Relaxed structures from a DFT study of these cases:
- a 2-atom Mg cluster on hydroxylated α-Al2O3(0001), with 15.3 bridging OH per nm²
- a single Mg adatom on hydroxylated α-Al2O3(0001), with 15.3 bridging OH per nm²
- a 3-atom Mg cluster on hydroxylated α-Al2O3(0001), with 15.3 bridging OH per nm²
- a 4-atom Mg cluster on hydroxylated α-Al2O3(0001), with 15.3 bridging OH per nm²
- a 5-atom Mg cluster on hydroxylated α-Al2O3(0001), with 15.3 bridging OH per nm²
- a 6-atom Mg cluster on hydroxylated α-Al2O3(0001), with 15.3 bridging OH per nm²

They can include metastable forms and reference structures, such as a clean host or a free molecule. Learned potentials proposed many of the starting structures, and made any amorphous part.

A slab (Al49H21MgO84), relaxed in r2SCAN+rVV10 with the first 35 atoms held:
155
Lattice="12.5758 0 0 -6.2879 10.891 0 0 0 26" pbc="T T F"
Al 0.001 0 2
Al 8.085 1.556 2
Al 3.594 3.112 2
Al -0.897 4.668 2
Al 7.187 6.224 2
Al 2.696 7.78 2
Al -1.796 9.336 2
O 11.002 0.59 2.137
O 1.299 1.069 2.137
O 3.871 1.453 2.137
O 6.511 2.146 2.137
O 9.383 2.625 2.137
O -0.621 3.009 2.137
O 2.019 3.702 2.137
O 4.892 4.181 2.137
O 7.464 4.565 2.137
O -2.472 5.258 2.137
O 0.401 5.737 2.137
O 2.972 6.121 2.137
O 5.612 6.814 2.137
O -4.091 7.293 2.137
O -1.519 7.677 2.137
O 1.121 8.369 2.137
O 3.994 8.848 2.137
O 6.565 9.233 2.137
O -3.37 9.925 2.137
O -0.498 10.404 2.137
O 2.074 10.788 2.137
Al 5.39 1.038 3.002
Al 0.899 2.594 3.002
Al 8.984 4.149 3.002
Al 4.492 5.705 3.002
Al 0.001 7.261 3.002
Al -4.49 8.817 3.002
Al 3.594 10.373 3.002
Al 2.695 0.518 3.282
Al 10.78 2.074 3.282
Al 6.29 3.631 3.281
Al 1.796 5.188 3.281
Al -2.695 6.743 3.281
Al 5.391 8.299 3.283
Al 0.899 9.854 3.281
O 4.276 0.066 4.28
O 6.789 0.559 4.277
O 9.598 0.933 4.279
O -0.215 1.622 4.282
O 2.297 2.118 4.281
O 5.107 2.49 4.278
O 7.87 3.176 4.28
O 10.383 3.67 4.277
O 0.617 4.045 4.282
O 3.376 4.733 4.283
O 5.889 5.226 4.279
O 8.698 5.6 4.278
O -1.114 6.29 4.279
O 1.4 6.782 4.279
O 4.205 7.154 4.282
O 6.969 7.844 4.28
O -3.093 8.339 4.278
O -0.284 8.712 4.278
O 2.48 9.401 4.279
O 4.992 9.894 4.279
O -4.775 10.269 4.279
Al 3.596 3.111 5.144
Al -0.899 4.667 5.149
Al 8.088 1.554 5.152
Al 7.188 6.222 5.153
Al 2.694 7.78 5.152
Al -1.797 9.334 5.152
Al -6.287 10.89 5.154
Al 5.392 1.036 5.611
Al 0.895 2.595 5.616
Al 8.98 4.148 5.612
Al 4.49 5.707 5.61
Al -0.004 7.266 5.61
Al -4.495 8.817 5.613
Al 3.592 10.373 5.614
O 8.361 0.119 6.464
O 11.187 0.478 6.469
O 1.115 0.967 6.469
O 3.865 1.675 6.457
O 6.698 2.033 6.463
O 9.199 2.519 6.466
O -0.621 3.234 6.467
O 2.203 3.596 6.489
O 4.703 4.074 6.472
O 7.462 4.788 6.463
O -2.29 5.145 6.464
O 0.209 5.632 6.46
O 2.969 6.333 6.476
O 5.796 6.7 6.467
O 8.298 7.186 6.465
O -1.522 7.901 6.463
O 1.308 8.26 6.461
O 3.808 8.739 6.467
O 6.565 9.458 6.466
O -3.188 9.813 6.466
O -0.685 10.299 6.465
Al 2.694 0.513 7.389
Al 10.781 2.072 7.394
Al 6.302 3.628 7.39
Al 1.776 5.194 7.386
Al -2.696 6.741 7.39
Al 5.394 8.297 7.393
Al 0.899 9.852 7.39
Al 12.553 0.02 7.728
Al 8.066 1.574 7.724
Al 3.59 3.108 7.702
Al -0.928 4.686 7.718
Al 7.166 6.244 7.726
Al 2.678 7.805 7.725
Al -1.82 9.353 7.723
O 6.935 0.445 8.607
H 4.825 0.595 8.643
O 9.605 1.098 8.569
O -0.425 1.54 8.629
O 2.461 2.015 8.623
O 5.127 2.647 8.552
O 7.663 3.095 8.624
O -2.046 3.556 8.609
O 0.62 4.233 8.588
O 6.03 5.113 8.597
H 3.971 5.293 8.57
O 8.706 5.764 8.565
O -1.323 6.21 8.62
O 1.534 6.675 8.579
H -0.577 6.834 8.634
O 4.216 7.315 8.565
O 6.763 7.764 8.626
O -2.949 8.224 8.604
O -0.28 8.881 8.57
O 2.27 9.32 8.627
O 5.137 9.777 8.605
O -4.767 10.445 8.572
O -2.221 10.878 8.621
H 0.326 2.154 8.675
H 8.414 3.712 8.659
O 3.225 4.66 8.661
H 7.517 8.377 8.657
H 3.021 9.936 8.659
H 7.31 0.171 9.447
H 2.842 1.702 9.45
H -2.582 7.951 9.448
H 9.775 1.338 9.479
H 5.334 2.785 9.478
H -1.673 3.285 9.451
H 0.672 4.54 9.5
H 6.358 4.849 9.461
H 8.874 5.995 9.478
H 1.734 6.518 9.507
H 4.379 7.523 9.486
H -0.119 9.134 9.478
H 5.496 9.503 9.452
H -4.604 10.683 9.484
Mg 3.086 4.444 10.771

A slab (Al49H21MgO84), relaxed in r2SCAN+rVV10 with the first 35 atoms held:
155
Lattice="12.5758 0 0 -6.2879 10.891 0 0 0 26" pbc="T T F"
Al 0.001 0 2
Al 8.085 1.556 2
Al 3.594 3.112 2
Al -0.897 4.668 2
Al 7.187 6.224 2
Al 2.696 7.78 2
Al -1.796 9.336 2
O 11.002 0.59 2.137
O 1.299 1.069 2.137
O 3.871 1.453 2.137
O 6.511 2.146 2.137
O 9.383 2.625 2.137
O -0.621 3.009 2.137
O 2.019 3.702 2.137
O 4.892 4.181 2.137
O 7.464 4.565 2.137
O -2.472 5.258 2.137
O 0.401 5.737 2.137
O 2.972 6.121 2.137
O 5.612 6.814 2.137
O -4.091 7.293 2.137
O -1.519 7.677 2.137
O 1.121 8.369 2.137
O 3.994 8.848 2.137
O 6.565 9.233 2.137
O -3.37 9.925 2.137
O -0.498 10.404 2.137
O 2.074 10.788 2.137
Al 5.39 1.038 3.002
Al 0.899 2.594 3.002
Al 8.984 4.149 3.002
Al 4.492 5.705 3.002
Al 0.001 7.261 3.002
Al -4.49 8.817 3.002
Al 3.594 10.373 3.002
Al 2.695 0.52 3.281
Al 10.778 2.076 3.28
Al 6.29 3.632 3.282
Al 1.798 5.186 3.28
Al -2.696 6.743 3.282
Al 5.391 8.297 3.281
Al 0.9 9.854 3.28
O 4.277 0.064 4.283
O 6.79 0.556 4.279
O 9.595 0.932 4.28
O -0.219 1.625 4.28
O 2.298 2.114 4.276
O 5.107 2.485 4.281
O 7.868 3.177 4.279
O 10.38 3.672 4.278
O 0.613 4.044 4.278
O 3.381 4.73 4.279
O 5.893 5.226 4.279
O 8.698 5.603 4.28
O -1.114 6.291 4.279
O 1.401 6.781 4.274
O 4.21 7.155 4.279
O 6.969 7.849 4.284
O -3.094 8.343 4.28
O -0.281 8.713 4.278
O 2.482 9.397 4.279
O 4.992 9.895 4.279
O -4.775 10.269 4.282
Al -0.002 0.003 5.146
Al 2.7 7.773 5.147
Al -1.793 9.333 5.146
Al 8.084 1.558 5.154
Al 3.595 3.108 5.151
Al -0.901 4.67 5.151
Al 7.188 6.226 5.162
Al 5.393 1.034 5.611
Al 0.893 2.602 5.608
Al 8.979 4.156 5.613
Al 4.5 5.696 5.614
Al 0.001 7.258 5.607
Al -4.495 8.824 5.619
Al 3.592 10.368 5.608
O 8.364 0.099 6.468
O 11.176 0.486 6.468
O 1.108 0.968 6.453
O 3.87 1.663 6.472
O 6.701 2.017 6.467
O 9.188 2.521 6.464
O -0.63 3.246 6.464
O 2.21 3.587 6.458
O 4.716 4.064 6.469
O 7.467 4.783 6.47
O -2.291 5.158 6.469
O 0.223 5.629 6.457
O 2.975 6.33 6.46
O 5.802 6.693 6.469
O 8.294 7.197 6.467
O -1.522 7.908 6.451
O 1.312 8.243 6.461
O 3.81 8.737 6.47
O 6.556 9.469 6.472
O -3.184 9.827 6.484
O -0.68 10.296 6.476
Al 2.677 0.526 7.387
Al 10.768 2.106 7.382
Al 6.312 3.617 7.396
Al 1.803 5.165 7.388
Al -2.698 6.771 7.397
Al 5.396 8.291 7.379
Al 0.916 9.828 7.395
Al -0.026 0.047 7.708
Al 8.076 1.522 7.73
Al 3.591 3.127 7.723
Al -0.908 4.715 7.72
Al 7.185 6.237 7.748
Al 2.674 7.753 7.715
Al -1.792 9.341 7.711
O 6.952 0.403 8.607
H 4.859 0.647 8.572
O 9.627 1.237 8.621
O -0.428 1.582 8.593
O 2.436 2.01 8.571
H 0.318 2.205 8.619
O 5.127 2.635 8.562
O 7.652 3.04 8.63
O 10.465 3.642 8.599
O 0.615 4.2 8.564
O 3.177 4.639 8.625
O 6.065 5.096 8.619
O 8.728 5.913 8.633
O -1.305 6.238 8.599
O 1.548 6.637 8.602
H -0.56 6.859 8.636
O 4.227 7.326 8.556
O 6.744 7.785 8.61
O -2.949 8.275 8.593
O -0.257 8.855 8.551
O 2.272 9.26 8.64
O 5.091 9.84 8.625
O -4.786 10.47 8.586
O 4.125 0 8.659
H 8.495 3.505 8.687
H 3.93 5.253 8.652
H 7.51 8.38 8.672
H 3.107 9.744 8.664
H 10.056 0.442 8.944
H 9.143 5.092 8.909
H -1.843 3.262 9.441
H -2.73 7.887 9.445
H 7.277 0.173 9.481
H 2.614 1.852 9.505
H 5.288 2.843 9.484
H 0.773 4.435 9.478
H 6.434 4.841 9.468
H 1.905 6.371 9.452
H 4.429 7.476 9.478
H -0.07 9.001 9.48
H 5.471 9.55 9.46
H -4.715 10.755 9.505
Mg -2.324 10.709 10.785

A slab (Al49H21MgO84), relaxed in PBEsol with the first 35 atoms held:
155
Lattice="12.5758 0 0 -6.2879 10.891 0 0 0 26" pbc="T T F"
Al 0.001 0 2
Al 8.085 1.556 2
Al 3.594 3.112 2
Al -0.897 4.668 2
Al 7.187 6.224 2
Al 2.696 7.78 2
Al -1.796 9.336 2
O 11.002 0.59 2.137
O 1.299 1.069 2.137
O 3.871 1.453 2.137
O 6.511 2.146 2.137
O 9.383 2.625 2.137
O -0.621 3.009 2.137
O 2.019 3.702 2.137
O 4.892 4.181 2.137
O 7.464 4.565 2.137
O -2.472 5.258 2.137
O 0.401 5.737 2.137
O 2.972 6.121 2.137
O 5.612 6.814 2.137
O -4.091 7.293 2.137
O -1.519 7.677 2.137
O 1.121 8.369 2.137
O 3.994 8.848 2.137
O 6.565 9.233 2.137
O -3.37 9.925 2.137
O -0.498 10.404 2.137
O 2.074 10.788 2.137
Al 5.39 1.038 3.002
Al 0.899 2.594 3.002
Al 8.984 4.149 3.002
Al 4.492 5.705 3.002
Al 0.001 7.261 3.002
Al -4.49 8.817 3.002
Al 3.594 10.373 3.002
Al 2.695 0.518 3.293
Al 10.78 2.074 3.293
Al 6.29 3.631 3.292
Al 1.796 5.188 3.292
Al -2.695 6.743 3.292
Al 5.39 8.299 3.294
Al 0.899 9.854 3.292
O 4.274 0.068 4.29
O 6.788 0.557 4.287
O 9.601 0.932 4.288
O -0.216 1.624 4.292
O 2.295 2.116 4.29
O 5.11 2.489 4.287
O 7.868 3.178 4.289
O 10.381 3.668 4.287
O 0.62 4.044 4.291
O 3.375 4.735 4.292
O 5.887 5.224 4.288
O 8.701 5.6 4.287
O -1.116 6.291 4.288
O 1.398 6.78 4.288
O 4.208 7.154 4.291
O 6.968 7.846 4.29
O -3.094 8.337 4.287
O -0.282 8.712 4.287
O 2.478 9.402 4.289
O 4.991 9.892 4.289
O -4.773 10.269 4.288
Al 8.088 1.553 5.165
Al 3.596 3.11 5.156
Al -0.898 4.667 5.162
Al 7.188 6.222 5.165
Al 2.694 7.78 5.165
Al -1.796 9.334 5.165
Al -6.286 10.89 5.167
Al 5.391 1.035 5.622
Al 0.895 2.595 5.628
Al 8.98 4.148 5.624
Al 4.489 5.707 5.623
Al -0.004 7.265 5.622
Al -4.495 8.816 5.624
Al 3.592 10.372 5.626
O 8.36 0.12 6.481
O 11.187 0.477 6.488
O 1.114 0.966 6.488
O 3.864 1.675 6.473
O 6.698 2.033 6.482
O 9.199 2.518 6.484
O -0.621 3.235 6.485
O 2.204 3.596 6.508
O 4.705 4.073 6.488
O 7.461 4.789 6.48
O -2.29 5.145 6.484
O 0.209 5.631 6.478
O 2.968 6.335 6.492
O 5.796 6.7 6.486
O 8.297 7.186 6.483
O -1.523 7.902 6.48
O 1.307 8.259 6.481
O 3.808 8.738 6.485
O 6.564 9.458 6.483
O -3.188 9.813 6.486
O -0.685 10.298 6.483
Al 2.693 0.513 7.41
Al 10.781 2.072 7.414
Al 6.301 3.628 7.411
Al 1.776 5.195 7.408
Al -2.696 6.741 7.41
Al 5.394 8.296 7.413
Al 0.899 9.852 7.41
Al 3.59 3.109 7.727
Al -0.929 4.686 7.747
Al -1.822 9.354 7.75
Al 12.551 0.02 7.756
Al 8.064 1.575 7.751
Al 7.165 6.244 7.752
Al 2.676 7.804 7.752
O 6.932 0.439 8.643
O 9.608 1.082 8.597
O 5.13 2.629 8.581
O -2.05 3.55 8.646
O 0.623 4.218 8.618
O 6.024 5.109 8.632
H 3.989 5.314 8.604
O 8.708 5.748 8.593
O 1.526 6.672 8.614
O 4.219 7.297 8.592
O -2.954 8.219 8.64
O -0.278 8.866 8.597
O 5.132 9.771 8.642
O -4.765 10.43 8.601
H 4.843 0.614 8.662
O -0.422 1.548 8.662
O 2.458 2.01 8.66
H 0.343 2.171 8.693
O 7.668 3.105 8.656
H 8.431 3.731 8.677
O 3.231 4.668 8.685
O -1.319 6.22 8.652
H -0.558 6.85 8.654
O 6.768 7.772 8.659
H 7.535 8.393 8.676
O 2.275 9.328 8.66
H 3.04 9.953 8.677
O -2.216 10.887 8.653
H 7.366 0.126 9.454
H 9.777 1.364 9.506
H 2.898 1.667 9.459
H 5.323 2.82 9.513
H -1.617 3.241 9.459
H 0.686 4.556 9.532
H 6.404 4.808 9.475
H 8.877 6.021 9.506
H 1.787 6.474 9.535
H 4.382 7.537 9.516
H -2.525 7.907 9.455
H -0.117 9.159 9.505
H 5.551 9.458 9.461
H -4.602 10.712 9.512
Mg 3.076 4.41 10.79

A slab (Al49H21MgO84), relaxed in rev-vdW-DF2 with the first 35 atoms held:
155
Lattice="12.5758 0 0 -6.2879 10.891 0 0 0 26" pbc="T T F"
Al 0.001 0 2
Al 8.085 1.556 2
Al 3.594 3.112 2
Al -0.897 4.668 2
Al 7.187 6.224 2
Al 2.696 7.78 2
Al -1.796 9.336 2
O 11.002 0.59 2.137
O 1.299 1.069 2.137
O 3.871 1.453 2.137
O 6.511 2.146 2.137
O 9.383 2.625 2.137
O -0.621 3.009 2.137
O 2.019 3.702 2.137
O 4.892 4.181 2.137
O 7.464 4.565 2.137
O -2.472 5.258 2.137
O 0.401 5.737 2.137
O 2.972 6.121 2.137
O 5.612 6.814 2.137
O -4.091 7.293 2.137
O -1.519 7.677 2.137
O 1.121 8.369 2.137
O 3.994 8.848 2.137
O 6.565 9.233 2.137
O -3.37 9.925 2.137
O -0.498 10.404 2.137
O 2.074 10.788 2.137
Al 5.39 1.038 3.002
Al 0.899 2.594 3.002
Al 8.984 4.149 3.002
Al 4.492 5.705 3.002
Al 0.001 7.261 3.002
Al -4.49 8.817 3.002
Al 3.594 10.373 3.002
Al 2.695 0.518 3.301
Al 10.78 2.074 3.301
Al 6.29 3.631 3.3
Al 1.797 5.188 3.3
Al -2.695 6.743 3.3
Al 5.39 8.299 3.302
Al 0.899 9.854 3.3
O 4.274 0.067 4.3
O 6.789 0.557 4.296
O 9.6 0.933 4.298
O -0.217 1.623 4.301
O 2.297 2.115 4.3
O 5.109 2.491 4.297
O 7.867 3.178 4.299
O 10.383 3.669 4.296
O 0.619 4.046 4.301
O 3.374 4.733 4.302
O 5.889 5.224 4.298
O 8.701 5.601 4.297
O -1.116 6.29 4.298
O 1.4 6.78 4.298
O 4.208 7.155 4.301
O 6.968 7.845 4.3
O -3.093 8.337 4.296
O -0.282 8.713 4.298
O 2.478 9.401 4.299
O 4.993 9.892 4.298
O -4.774 10.27 4.298
Al 0.002 -0.001 5.182
Al 8.088 1.554 5.179
Al 3.597 3.11 5.17
Al -0.898 4.667 5.176
Al 7.188 6.222 5.179
Al 2.694 7.78 5.179
Al -1.796 9.334 5.178
Al 5.391 1.036 5.639
Al 0.896 2.595 5.644
Al 8.98 4.148 5.64
Al 4.489 5.707 5.64
Al -0.004 7.264 5.639
Al -4.495 8.817 5.641
Al 3.592 10.372 5.642
O 8.36 0.118 6.502
O 11.187 0.479 6.508
O 1.116 0.967 6.508
O 3.865 1.675 6.496
O 6.697 2.034 6.503
O 9.201 2.518 6.505
O -0.623 3.233 6.505
O 2.203 3.597 6.526
O 4.706 4.074 6.51
O 7.462 4.788 6.501
O -2.291 5.146 6.503
O 0.212 5.631 6.5
O 2.968 6.334 6.514
O 5.795 6.703 6.505
O 8.3 7.186 6.504
O -1.523 7.9 6.501
O 1.307 8.262 6.499
O 3.81 8.739 6.505
O 6.564 9.457 6.504
O -3.188 9.814 6.505
O -0.682 10.298 6.504
Al 2.695 0.513 7.437
Al 10.782 2.072 7.441
Al 6.302 3.628 7.438
Al 1.779 5.193 7.436
Al -2.695 6.741 7.436
Al 5.396 8.297 7.44
Al 0.901 9.852 7.438
Al 12.553 0.021 7.781
Al 8.066 1.575 7.777
Al 3.588 3.113 7.755
Al -0.928 4.687 7.771
Al 7.166 6.245 7.777
Al 2.677 7.805 7.777
Al -1.82 9.355 7.776
O 9.608 1.084 8.628
O 5.128 2.633 8.611
O 0.622 4.218 8.645
H 3.983 5.304 8.644
O 8.708 5.751 8.623
O 1.521 6.678 8.639
O 4.218 7.3 8.622
O -0.277 8.868 8.629
O -4.765 10.431 8.631
O 6.926 0.446 8.669
H 4.839 0.61 8.706
O -0.42 1.547 8.692
O 2.448 2.016 8.681
H 0.341 2.168 8.732
O 7.669 3.102 8.686
O 10.519 3.557 8.671
H 8.43 3.726 8.719
O 3.227 4.663 8.722
O 6.02 5.114 8.659
O -1.317 6.217 8.681
H -0.561 6.846 8.696
O 6.77 7.77 8.689
O -2.959 8.225 8.666
H 7.534 8.389 8.718
O 2.276 9.325 8.69
O 5.127 9.778 8.668
H 3.037 9.949 8.72
O -2.216 10.884 8.683
H 7.319 0.163 9.51
H 9.776 1.344 9.544
H 2.846 1.701 9.512
H 5.319 2.812 9.544
H -1.664 3.278 9.514
H 6.371 4.842 9.523
H 8.877 5.999 9.542
H 4.379 7.531 9.549
H -2.571 7.943 9.509
H -0.117 9.137 9.544
H 5.508 9.494 9.514
H -4.601 10.689 9.549
H 0.683 4.526 9.567
H 1.747 6.505 9.571
Mg 3.047 4.442 10.892

A slab (Al49H21Mg2O84), relaxed in r2SCAN+rVV10 with the first 35 atoms held:
156
Lattice="12.5758 0 0 -6.2879 10.891 0 0 0 26" pbc="T T F"
Al 0.001 0 2
Al 8.085 1.556 2
Al 3.594 3.112 2
Al -0.897 4.668 2
Al 7.187 6.224 2
Al 2.696 7.78 2
Al -1.796 9.336 2
O 11.002 0.59 2.137
O 1.299 1.069 2.137
O 3.871 1.453 2.137
O 6.511 2.146 2.137
O 9.383 2.625 2.137
O -0.621 3.009 2.137
O 2.019 3.702 2.137
O 4.892 4.181 2.137
O 7.464 4.565 2.137
O -2.472 5.258 2.137
O 0.401 5.737 2.137
O 2.972 6.121 2.137
O 5.612 6.814 2.137
O -4.091 7.293 2.137
O -1.519 7.677 2.137
O 1.121 8.369 2.137
O 3.994 8.848 2.137
O 6.565 9.233 2.137
O -3.37 9.925 2.137
O -0.498 10.404 2.137
O 2.074 10.788 2.137
Al 5.39 1.038 3.002
Al 0.899 2.594 3.002
Al 8.984 4.149 3.002
Al 4.492 5.705 3.002
Al 0.001 7.261 3.002
Al -4.49 8.817 3.002
Al 3.594 10.373 3.002
Al 2.694 0.518 3.28
Al 10.783 2.075 3.278
Al 6.288 3.633 3.278
Al 1.796 5.187 3.279
Al -2.694 6.743 3.28
Al 5.391 8.299 3.28
Al 0.898 9.852 3.279
O 4.278 0.068 4.284
O 6.788 0.564 4.283
O 9.597 0.931 4.278
O -0.214 1.621 4.279
O 2.301 2.113 4.277
O 5.109 2.488 4.284
O 7.864 3.175 4.282
O 10.38 3.67 4.277
O 0.615 4.043 4.276
O 3.379 4.734 4.279
O 5.89 5.226 4.277
O 8.698 5.597 4.277
O -1.113 6.289 4.279
O 1.398 6.783 4.275
O 4.207 7.156 4.277
O 6.971 7.845 4.277
O -3.092 8.338 4.276
O -0.284 8.715 4.28
O 2.478 9.403 4.282
O 4.991 9.895 4.277
O -4.774 10.267 4.276
Al 8.089 1.558 5.133
Al 3.592 3.113 5.144
Al -0.896 4.666 5.154
Al 7.188 6.225 5.152
Al 2.695 7.776 5.151
Al -1.799 9.332 5.155
Al -6.283 10.888 5.154
Al 5.385 1.039 5.614
Al 0.895 2.59 5.61
Al 8.988 4.157 5.611
Al 4.49 5.711 5.611
Al -0.008 7.256 5.611
Al -4.493 8.816 5.615
Al 3.599 10.37 5.609
O 8.348 0.12 6.461
O 11.187 0.48 6.461
O 1.116 0.962 6.463
O 3.877 1.678 6.481
O 6.679 2.033 6.51
O 9.197 2.515 6.458
O -0.622 3.233 6.459
O 2.205 3.589 6.456
O 4.707 4.073 6.468
O 7.463 4.782 6.458
O -2.283 5.147 6.46
O 0.218 5.628 6.459
O 2.968 6.343 6.46
O 5.8 6.702 6.458
O 8.303 7.182 6.459
O -1.519 7.904 6.466
O 1.303 8.254 6.461
O 3.804 8.741 6.463
O 6.56 9.457 6.457
O -3.183 9.814 6.463
O -0.68 10.309 6.474
Al 2.688 0.509 7.401
Al 10.803 2.078 7.398
Al 6.288 3.661 7.374
Al 1.794 5.185 7.392
Al -2.69 6.736 7.412
Al 5.393 8.296 7.392
Al 0.891 9.835 7.361
Al 12.552 0.016 7.726
Al 8.11 1.56 7.679
Al 3.558 3.119 7.701
Al -0.918 4.689 7.726
Al 7.181 6.259 7.725
Al 2.673 7.798 7.724
Al -1.823 9.343 7.732
O 9.627 1.1 8.55
O -0.416 1.541 8.62
O 2.448 2 8.605
O 7.662 3.064 8.633
O 10.518 3.559 8.59
O 0.625 4.211 8.561
O 3.178 4.651 8.609
O 6.049 5.123 8.59
H 3.905 5.298 8.616
O 8.709 5.76 8.558
O -1.313 6.207 8.618
O 1.542 6.672 8.599
O 4.211 7.322 8.563
O 6.755 7.771 8.614
O -2.952 8.219 8.597
O -0.265 8.928 8.572
O 2.271 9.345 8.601
O 5.124 9.781 8.596
H 3.053 9.925 8.617
O -4.776 10.431 8.566
O -2.247 10.856 8.631
O 6.998 0.508 8.731
H 4.784 0.571 8.727
H 0.339 2.152 8.66
O 5.098 2.74 8.706
H 8.397 3.703 8.723
H -0.561 6.819 8.666
H 7.504 8.388 8.668
H 7.514 0.003 9.382
H 4.929 3.377 9.423
H 9.78 1.28 9.479
H 2.799 1.754 9.465
H -1.753 3.325 9.47
H 0.786 4.428 9.479
H 6.359 4.956 9.492
H 8.84 5.923 9.501
H 1.875 6.418 9.462
H 4.404 7.516 9.48
H -2.678 7.962 9.481
H -0.132 9.159 9.493
H 5.466 9.519 9.454
H -4.595 10.641 9.482
Mg 6.631 2.08 10.265
Mg 7.799 4.666 12.008

A slab (Al49H21Mg2O84), relaxed in r2SCAN+rVV10 with the first 35 atoms held:
156
Lattice="12.5758 0 0 -6.2879 10.891 0 0 0 26" pbc="T T F"
Al 0.001 0 2
Al 8.085 1.556 2
Al 3.594 3.112 2
Al -0.897 4.668 2
Al 7.187 6.224 2
Al 2.696 7.78 2
Al -1.796 9.336 2
O 11.002 0.59 2.137
O 1.299 1.069 2.137
O 3.871 1.453 2.137
O 6.511 2.146 2.137
O 9.383 2.625 2.137
O -0.621 3.009 2.137
O 2.019 3.702 2.137
O 4.892 4.181 2.137
O 7.464 4.565 2.137
O -2.472 5.258 2.137
O 0.401 5.737 2.137
O 2.972 6.121 2.137
O 5.612 6.814 2.137
O -4.091 7.293 2.137
O -1.519 7.677 2.137
O 1.121 8.369 2.137
O 3.994 8.848 2.137
O 6.565 9.233 2.137
O -3.37 9.925 2.137
O -0.498 10.404 2.137
O 2.074 10.788 2.137
Al 5.39 1.038 3.002
Al 0.899 2.594 3.002
Al 8.984 4.149 3.002
Al 4.492 5.705 3.002
Al 0.001 7.261 3.002
Al -4.49 8.817 3.002
Al 3.594 10.373 3.002
Al 2.696 0.52 3.283
Al 10.78 2.075 3.282
Al 6.288 3.63 3.282
Al 1.798 5.186 3.283
Al -2.692 6.742 3.281
Al 5.39 8.299 3.282
Al 0.898 9.854 3.282
O 4.274 0.065 4.281
O 6.788 0.56 4.278
O 9.597 0.933 4.278
O -0.215 1.621 4.28
O 2.298 2.115 4.279
O 5.106 2.49 4.279
O 7.868 3.178 4.281
O 10.382 3.67 4.276
O 0.616 4.044 4.278
O 3.378 4.734 4.283
O 5.89 5.23 4.282
O 8.7 5.601 4.278
O -1.113 6.288 4.279
O 1.4 6.782 4.277
O 4.211 7.156 4.283
O 6.968 7.844 4.284
O -3.095 8.338 4.279
O -0.284 8.712 4.277
O 2.479 9.401 4.279
O 4.994 9.894 4.279
O -4.777 10.266 4.282
Al 7.19 6.223 5.143
Al 2.694 7.779 5.149
Al -0.001 0.002 5.153
Al 8.085 1.554 5.152
Al 3.594 3.111 5.155
Al -0.895 4.665 5.151
Al -1.794 9.333 5.153
Al 5.386 1.037 5.613
Al 0.898 2.593 5.615
Al 8.985 4.146 5.61
Al 4.489 5.708 5.617
Al -0.002 7.26 5.612
Al -4.493 8.82 5.61
Al 3.589 10.377 5.611
O 8.359 0.121 6.463
O 11.189 0.48 6.461
O 1.114 0.959 6.467
O 3.87 1.678 6.466
O 6.693 2.034 6.467
O 9.196 2.519 6.466
O -0.622 3.23 6.463
O 2.205 3.59 6.47
O 4.708 4.08 6.471
O 7.457 4.786 6.457
O -2.284 5.144 6.458
O 0.218 5.629 6.464
O 2.972 6.345 6.468
O 5.798 6.707 6.493
O 8.295 7.187 6.471
O -1.522 7.901 6.459
O 1.303 8.257 6.463
O 3.802 8.743 6.459
O 6.562 9.444 6.478
O -3.188 9.813 6.468
O -0.685 10.298 6.466
Al 2.701 0.517 7.394
Al 10.781 2.073 7.392
Al 6.287 3.624 7.388
Al 1.798 5.184 7.397
Al -2.68 6.739 7.384
Al 5.367 8.306 7.386
Al 0.897 9.852 7.391
Al 12.559 0.026 7.726
Al 8.061 1.573 7.724
Al 3.57 3.133 7.729
Al -0.917 4.685 7.722
Al 7.186 6.219 7.701
Al 2.665 7.797 7.718
Al -1.817 9.354 7.727
O 8.723 5.755 8.544
O 6.931 0.444 8.605
O 9.601 1.101 8.571
O -0.425 1.54 8.628
O 2.443 1.997 8.606
O 5.115 2.668 8.572
O 7.662 3.1 8.621
O -2.05 3.558 8.603
H 8.424 3.704 8.639
O 0.62 4.21 8.571
O 3.167 4.652 8.63
O 6.062 5.127 8.634
O -1.32 6.208 8.614
O 1.546 6.668 8.608
O 4.215 7.344 8.587
O -2.953 8.222 8.597
H 7.571 8.403 8.573
O -0.277 8.874 8.564
O 2.27 9.321 8.62
O 5.126 9.786 8.575
H 3.015 9.946 8.636
O -4.767 10.426 8.569
O -2.219 10.875 8.627
H 4.825 0.595 8.658
H 0.323 2.16 8.663
H 3.915 5.27 8.679
H -0.571 6.826 8.658
O 6.824 7.77 8.666
H 7.296 0.168 9.449
H 6.466 4.787 9.439
H 9.763 1.354 9.479
H 2.803 1.726 9.454
H 5.276 2.905 9.485
H -1.689 3.3 9.454
H 0.778 4.457 9.482
H 8.952 5.891 9.468
H 1.905 6.404 9.458
H 4.264 7.65 9.501
H -2.621 7.944 9.457
H -0.109 9.085 9.482
H 5.308 9.628 9.509
H -4.609 10.656 9.485
Mg 6.639 7.566 10.748
Mg -3.065 6.474 12.266
